Compound & Space group & Theory & Remark & Theoretical Eg [eV] \\
\hline
BaMgCdF6 & Imma, #74 & r2SCAN & - & 5.2 \\
C11H14N2O & C2/c, #15 & HSE06 & - & 5.1 \\
C9H9NO4 & P-1 & HSE06 & - & 3.5 \\
AgSbH2F8 & P-1 & HSE06 & - & 4.5 \\
HfCoP & Pnma, #62 & HSE06 & - & 0.0 \\
Pb2AcInTe4 & I-4m2, #119 & HSE06 & - & 0.1 \\
Mg6PdBi2 & P-62m, #189 & r2SCAN & - & 0.0 \\
Na2UPuSe4 & P2/m, #10 & HSE06 & - & 0.5 \\
Ni5SnTe2 & I4/mmm, #139 & HSE06 & - & 0.0 \\
Dy5Rh2O12 & C2/m, #12 & HSE06 & 4f levels left out & 0.8 \\
La2RhPt & P21/m, #11 & r2SCAN & - & 0.0 \\
Al(IO3)3 & P63, #173 & HSE06 & - & 4.9 \\
Mg3RuPd2Sn3 & P-62m, #189 & r2SCAN & - & 0.0 \\
C10H8Cl2N8Zn & Cc & HSE06 & - & 4.5 \\
Rb6HBr3F2 & C2/m, #12 & HSE06 & - & 4.8 \\
Zr3GeTe3 & I4132, #214 & r2SCAN+rVV10 & - & 0.0 \\
Sr3In2O5Br2 & I4/mmm, #139 & HSE06 & - & 3.2 \\
C26H18Mn4N20O10 & P-1, #2 & r2SCAN+rVV10 & - & 0.0 \\
C18H14N2O4Zn & C2/c, #15 & HSE06 & - & 4.7 \\
Sc4TiAl & Cmmm, #65 & r2SCAN & - & 0.0 \\
BaCoF5 & P212121 & HSE06 & - & 4.3 \\
MgPt5Sn & P4/mmm & r2SCAN & - & 0.0 \\
La4B3C4 & P2/m, #10 & r2SCAN & - & 0.0 \\
Sc5SeS4 & Immm & r2SCAN & - & 0.0 \\
C22H28N2NiO10 & P-1, #2 & HSE06 & - & 3.4 \\
Ag2PdO2 & Immm, #71 & GW (G0W0@HSE06) & - & 1.3 \\
monoclinic Y2WO6 & - & GW (G0W0@r2SCAN) & - & 5.3 \\
Cs2RbAsO4 & Imm2 & r2SCAN & - & 3.8 \\
Li3US4 & I4/mmm, #139 & HSE06 & - & 2.1 \\
BaCaMgZn & F-43m, #216 & r2SCAN & - & 0.0 \\
CsSm2Ag3Te5 & Cmcm, #63 & HSE06 & 4f levels left out & 1.6 \\
Zr6Zn23B & Fm-3m, #225 & r2SCAN & - & 0.0 \\